According to r2SCAN+rVV10, AlH3(NMe3) adsorbed on bare RuAl(110) (coverage 1.00 per nm², intact) (remark: partly dissociated, with a bond stretched by over 18%) has a net Bader charge on the adsorbate of 0.60 e and a work function change on adsorption of -1.33 eV.
At the scalar-relativistic Hartree-Fock level, an isolated pair of neutral Cd and Sn atoms (lowest electronic state found, head-on collision, by centre-of-mass energy) (remark: not checked against measurements) shows a distance of closest approach (at 1000 eV) of 0.723 Å and a distance of closest approach (at 3000 eV) of 0.522 Å.